DFT results

compound & space group & functional & result \\
\hline
NiTiTaO$_6$ & P4$_2$nm, no. 102 & r2SCAN+U & mean electron effective mass 12.00 m_e \\
C₄H₁₂AuN & P4/nmm & r2SCAN+rVV10 & hole mass (in the ab plane) 2.3 m_e; hole mass (along c) 1.8 m_e \\
RbLaIn$_2$Br$_6$ & R3, no. 146 & r2SCAN+rVV10 & hole mass (in the ab plane) 2.3 m_e; hole mass (along c) 39 m_e \\
PbAc$_2$NiO$_6$ & C2/m, no. 12 & r2SCAN+U & formation energy -2.48 eV/atom \\
TiNbMn$_2$ & P4/mmm, no. 123 & DFT-r2SCAN & field gradient Vzz (Ti) -0.29 ×10²¹ V/m²; field gradient's asymmetry (Ti) 0.00; quadrupole coupling size (Ti) 1.71 MHz; highest NQR line (Ti) 0.367 MHz; field gradient Vzz (Nb) 0.29 ×10²¹ V/m²; field gradient's asymmetry (Nb) 0.00 \\
Mo$_2$Ir$_3$B$_5$ & Imm2, no. 44 & DFT-r2SCAN & shear modulus 190 GPa; Young's modulus 473 GPa; Poisson ratio 0.25; density 12.9 g/cm³; hydrostatic bulk modulus 309 GPa; universal anisotropy index 0.11 \\
C$_{14}$H$_{10}$Cl$_2$N$_4$ & C2/c, no. 15 & r2SCAN+rVV10 & electron density of states mass 6.7 m_e; effective density of conduction states at 300 K 4.4e+20 per cm³; distance to the next conduction band 0.00 eV; hole mass 15 m_e; hole density of states mass 8.2 m_e; effective density of valence states at 300 K 5.9e+20 per cm³ \\
BaHf4S8 & R-3m & r2SCAN+rVV10 & elastic constant (C11) 126 GPa; elastic constant (C12) 27.9 GPa; elastic constant (C13) 19.1 GPa; elastic constant (C33) 55.0 GPa; elastic constant (C44) 17.4 GPa; elastic constant (C14) -7.4 GPa \\
BaEuAl$_4$O$_8$ & P$\bar{3}$1m, no. 162 & r2SCAN shifted to the HSE06 gap & refractive index at 589 nm (across c) 1.72; refractive index at 589 nm (along c) 1.73 \\
LaMgAgZn & F$\bar{4}$3m, no. 216 & DFT-r2SCAN & absorption of a small sphere in water (400 to 700 nm) 21 μm²/μm³; absorption of a small sphere in water (700 to 1350 nm) 4.9 μm²/μm³ \\
SrV3O8 & C2/m & r2SCAN+U & elastic constant (C44) 48.3 GPa; elastic constant (C55) 33.5 GPa; elastic constant (C66) 36.6 GPa; elastic constant (C15) -22.0 GPa; elastic constant (C25) -10.9 GPa; elastic constant (C35) -2.9 GPa \\
HfFe$_8$Al$_3$ & P3m1, no. 156 & DFT-r2SCAN & nearest neighbours (Fe–Fe) 2.35 Å; nearest neighbours (Fe–Al) 2.71 Å; nearest neighbours (Hf–Fe) 2.83 Å \\
Zr$_2$NiGeSi & C2/m, no. 12 & DFT-r2SCAN & reflectance (450 nm) 46 %; reflectance (550 nm) 47 %; reflectance (633 nm) 51 %; reflectance (650 nm) 51 % \\
Cs2TlCu2Cl6 & C2/m & r2SCAN+rVV10 & site moments (Cu) 0.32 μB \\
Pb$_2$PdCl$_6$ & P2$_1$/c, no. 14 & DFT-HSE06 & calculated band gap 2.87 eV \\
Ca$_2$Pt$_4$ZnSi$_3$ & P$\bar{4}$m2, no. 115 & DFT-r2SCAN & states at the Fermi level per eV per atom of its element (Ca 3d) 0.42; states at the Fermi level per eV per atom of its element (Pt 5d) 0.34; states at the Fermi level per eV per atom of its element (Zn 3d) 0.013; states at the Fermi level per eV per atom of its element (Si 3p) 0.54 \\
Rb$_3$PaV$_2$Te$_6$ & C2/m, no. 12 & r2SCAN+rVV10 shifted to the HSE06 gap & refractive index at 589 nm (perpendicular to the ab plane) 2.56; refractive index at 589 nm (along b) 3.22; refractive index at 589 nm (along a) 3.23 \\
Sr2Au4Ga3Sn & P-4m2 & DFT-r2SCAN & elastic constant (C11) 116 GPa; elastic constant (C12) 36.1 GPa; elastic constant (C13) 68.1 GPa; elastic constant (C33) 111 GPa; elastic constant (C44) 25.5 GPa; elastic constant (C66) 19.6 GPa \\
Cu$_3$Te$_4$ & C2/m, no. 12 & r2SCAN+rVV10 & elastic constant (C11) 41.1 GPa; elastic constant (C12) 18.4 GPa; elastic constant (C13) 13.7 GPa; elastic constant (C22) 94.6 GPa; elastic constant (C23) 24.7 GPa; elastic constant (C33) 65.6 GPa \\
Fe(SO$_4$)$_2$ & P1, no. 1 & r2SCAN+U shifted to the HSE06 gap & refractive index at 589 nm (at 13° from a) 1.60; refractive index at 589 nm (at 42° from b) 1.73; refractive index at 589 nm (at 42° from c) 1.96 \\
TiNb5C5 & C2/m & DFT-r2SCAN & resistivity times mean free path along worst axis 21.3 ×10⁻¹⁶ Ω m² \\
LuRh$_4$B$_4$ & P4$_2$/nmc, no. 137 & DFT-r2SCAN & resistivity times mean free path along worst axis 15.1 ×10⁻¹⁶ Ω m² \\
K2Cu2PuTe4 & C2/m & r2SCAN+rVV10 & calculated band gap with spin-orbit coupling 0.00 eV \\
Cs$_2$MnSnBr$_6$ & Fm$\bar{3}$m, no. 225 & r2SCAN+U+rVV10 & field gradient Vzz (Cs) 0.00 ×10²¹ V/m²; field gradient Vzz (Mn) 0.00 ×10²¹ V/m²; field gradient Vzz (Sn) -0.21 ×10²¹ V/m²; field gradient's asymmetry (Sn) 0.00; field gradient Vzz (Br) 22.0 ×10²¹ V/m²; field gradient's asymmetry (Br) 0.00 \\